Computed values

Hf19C12Te5 (space group P2/m) by r2SCAN meta-GGA => net magnetization 0.00 μB/atom
(001)-oriented CaNaSbO4 surface (space group Pbcn) by r2SCAN meta-GGA => surface energy per unit area 1.04 J/m^2
VPt4 (space group I4/m) by DFT (PBEsol) => ΔHf -0.38 eV atom⁻¹
RuP (space group P-1) by r2SCAN meta-GGA => theoretical density 8.14 g/cm^3, energy above the lowest-energy combination of other phases -26 meV per atom, cohesive energy 5.47 eV atom⁻¹, electronic DOS g(EF) 0.28 per eV per atom [expt.: RuP (Pnma): density 8.194 g/cm³ (x-ray)]
Cu2BaSiTe4 (space group P3_121) by r2SCAN meta-GGA => net magnetization 0.00 μB/atom
Sn2In5Sc3Zn2O18 (space group P3) by G0W0@r²SCAN (with r²SCAN's spin-orbit coupling added) => calculated min. direct gap (G0W0, incl. SOC) 4.15 eV, calculated G₀W₀+SOC gap difference Eg(direct) − Eg(fundamental) 0.02 eV
MgPbCl6 (space group P-31c) by r2SCAN meta-GGA => mean atomic volume 27.6 A^3/atom
Li4Sn (space group P213) by r²SCAN+rVV10 => net magnetization 0.00 μB/atom
Cu3Ge (space group Pm-3m) by r2SCAN meta-GGA => bulk modulus 143 GPa
Ti6PoS14 (space group R-3) by HSE06+D3 => ΔHf -1.19 eV atom⁻¹
Ca5Ba3LiNaB6N12 (space group Cm) by r2SCAN meta-GGA => mean atomic volume 14.7 A^3/atom
LiMgN (space group Pnma), C on N's site by the study of a defect (r²SCAN, against HSE06's band edges) => E_form (mid-gap Fermi level, growth conditions favoring the defect) 2.04 eV